Calculated properties

compound & space group & system & functional & remark & result & experimental value \\
\hline
Y3Ru2Al9 & Immm & neutral Al vacancy (8-fold site), 28-atom cell & DFT (r2SCAN) & doubtful: the average over energy may be far from the value at the Fermi level itself, and can even change the other way & electronic density of states near the Fermi level (within about 0.4 eV) 0.487 states/eV per atom & - \\
B$_5$N$_4$P & Imm2 & silicon on the nitrogen site (Si$_{\mathrm{N}}$) (site 2 of 2), 1 out of 20 & DFT (PBEsol) & - & electronic density of states near the Fermi level (within about 0.4 eV) 0.049 states/eV per atom & - \\
B2 UAs & - & - & DFT (r2SCAN) & - & electronic density of states near the Fermi level (within about 0.4 eV) 1.073 states/eV per atom; spin polarisation of the electronic states near the Fermi level 88.91 %; largest atomic spin magnetic moment 2.768 Bohr magnetons & UAs (NaCl type, Fm-3m): ordered moment 1.9 μB (for U, type f1 magnetic phase, neutron diffraction) \\
Fe$_4$PtPd$_3$ & Pmma & neutral palladium antisite on the platinum site (Pd$_{\mathrm{Pt}}$), 32 atoms/cell & DFT (r2SCAN) & - & electronic density of states near the Fermi level (within about 0.4 eV) 0.650 states/eV per atom; spin polarisation of the electronic states near the Fermi level -61.31 %; total spin magnetic moment of the cell 54.98 Bohr magnetons; largest atomic spin magnetic moment 3.198 Bohr magnetons & - \\
Cr3Au5 & Cmmm & - & hybrid DFT (HSE06) & not the ground state & electronic density of states near the Fermi level (within about 0.4 eV) 0.291 states/eV per atom; spin polarisation of the electronic states near the Fermi level 11.93 %; largest atomic spin magnetic moment 4.148 Bohr magnetons & - \\
W$_3$Se$_2$ & I4/mmm & - & HISS & - & electronic density of states near the Fermi level (within about 0.4 eV) 0.491 states/eV per atom & - \\
Y$_7$Co$_2$Te$_2$ & Imm2 & selenium on the tellurium site (Se$_{\mathrm{Te}}$) (8-fold site), 1 out of 6 & DFT (r2SCAN) & - & electronic density of states near the Fermi level (within about 0.4 eV) 0.843 states/eV per atom & - \\
K$_2$ZrTaO$_6$ & Fm$\bar{3}$m & niobium on the zirconium site (Nb$_{\mathrm{Zr}}$), 1 out of 4 & DFT (PBEsol) & - & electronic density of states near the Fermi level (within about 0.4 eV) 0.413 states/eV per atom & - \\